Calculated properties

r2SCAN+rVV10 with HSE06 band edges run on Sb(0001) contact to single-layer ZrSe2 (remark: this method failed a lab check: a barrier's change between two contacts, against spectra) finished: n-type SBH = 0.212 eV, p-type SBH = 0.830 eV